{"formula": "surface reaction CH3NC(CH3)O_ads → CH3C(O)NCH2_ads + H_ads on single-crystal Ni(111)", "xc": "harmonic transition-state theory on rev-vdW-DF2", "remark": "this method missed its lab check on barriers", "log10(k_f/s⁻¹) at 200 °C": 6.6, "log10(k_f/s⁻¹) at 300 °C": 7.6, "log10(k_f/s⁻¹) at 400 °C": 8.3, "log10 of the site-normalized backward rate constant in s⁻¹ at unit coverages, 300 °C": 7.0}